Simulation summary

Calculations on Pb₂Lu₂O₅ (P-4m2) with r2SCAN with independent particles and HSE06's gap, at 589 nm yield a refractive-index anisotropy Δn at 589 nm (when below the direct energy gap) of 0.005 and a refractive index at 589 nm (for photon energies below the direct gap) of 2.28.

With r2SCAN+rVV10 with independent particles and HSE06's gap, at 589 nm, we obtain for KPrS₂ (R-3m) (remark: 4f levels left out) a refractive-index anisotropy Δn at 589 nm (when below the direct energy gap) of 0.148 and a refractive index at 589 nm (for photon energies below the direct gap) of 2.28.

Calculations on Ga₂Se₅ (I4/m) with r2SCAN with independent particles and HSE06's gap, at 589 nm yield a refractive-index anisotropy Δn at 589 nm (when below the direct energy gap) of 1.333 and a refractive index at 589 nm (for photon energies below the direct gap) of 3.95.

Calculations on Hg₂Mo₂O₇ (P-1) with r2SCAN with independent particles and HSE06's gap, at 589 nm yield a refractive-index anisotropy Δn at 589 nm (when below the direct energy gap) of 0.527 and a refractive index at 589 nm (for photon energies below the direct gap) of 2.53.

Calculations on LaMgZnNbN₄ (I-4) with r2SCAN with independent particles and HSE06's gap, at 589 nm yield a refractive-index anisotropy Δn at 589 nm (when below the direct energy gap) of 0.073 and a refractive index at 589 nm (for photon energies below the direct gap) of 2.71.

With r2SCAN with independent particles and HSE06's gap, at 589 nm, we obtain for LaTcO₅ (Cc) a refractive-index anisotropy Δn at 589 nm (when below the direct energy gap) of 0.442 and a refractive index at 589 nm (for photon energies below the direct gap) of 2.49.

Calculations on Tl4MgNb2O8 (C2/m) with r2SCAN with independent particles and HSE06's gap, at 589 nm yield a refractive-index anisotropy Δn at 589 nm (when below the direct energy gap) of 0.025 and a refractive index at 589 nm (for photon energies below the direct gap) of 2.19.

With r2SCAN with independent particles and HSE06's gap, at 589 nm, we obtain for Pb3ZnO4 (P213) a refractive-index anisotropy Δn at 589 nm (when below the direct energy gap) of 0.000 and a refractive index at 589 nm (for photon energies below the direct gap) of 2.27.

Calculations on Ga₃B₁₇N₁₈ (Amm2) with r2SCAN with independent particles and HSE06's gap, at 589 nm yield a refractive-index anisotropy Δn at 589 nm (when below the direct energy gap) of 0.303 and a refractive index at 589 nm (for photon energies below the direct gap) of 1.72.

With r2SCAN with independent particles and HSE06's gap, at 589 nm, we obtain for K3MgTiBr9 (P63) a refractive-index anisotropy Δn at 589 nm (when below the direct energy gap) of 0.002 and a refractive index at 589 nm (for photon energies below the direct gap) of 2.00.

With r2SCAN+rVV10 with independent particles and HSE06's gap, at 589 nm, we obtain for Li2BaSnS4 (I-42m) a refractive-index anisotropy Δn at 589 nm (when below the direct energy gap) of 0.022 and a refractive index at 589 nm (for photon energies below the direct gap) of 2.26.

With r2SCAN with independent particles and HSE06's gap, at 589 nm, we obtain for HfTiSn₂O₆ (R3) a refractive-index anisotropy Δn at 589 nm (when below the direct energy gap) of 0.105 and a refractive index at 589 nm (for photon energies below the direct gap) of 2.12.

With r2SCAN+rVV10 with independent particles and HSE06's gap, at 589 nm, we obtain for In₃Ga₉O₁₇ (P6₃/mmc) a refractive-index anisotropy Δn at 589 nm (when below the direct energy gap) of 0.037 and a refractive index at 589 nm (for photon energies below the direct gap) of 1.99.

Calculations on Ba2ZrTeO6 (Fm-3m) with r2SCAN with independent particles and HSE06's gap, at 589 nm yield a refractive-index anisotropy Δn at 589 nm (when below the direct energy gap) of 0.000 and a refractive index at 589 nm (for photon energies below the direct gap) of 2.39.

Calculations on Zn₂SnS₂Cl₄ (P-4m2) with r2SCAN+rVV10 with independent particles and HSE06's gap, at 589 nm yield a refractive-index anisotropy Δn at 589 nm (when below the direct energy gap) of 0.007 and a refractive index at 589 nm (for photon energies below the direct gap) of 2.06.

Calculations on Lu2Sn4O7 (P21) with r2SCAN with independent particles and HSE06's gap, at 589 nm yield a refractive-index anisotropy Δn at 589 nm (when below the direct energy gap) of 0.089 and a refractive index at 589 nm (for photon energies below the direct gap) of 2.53.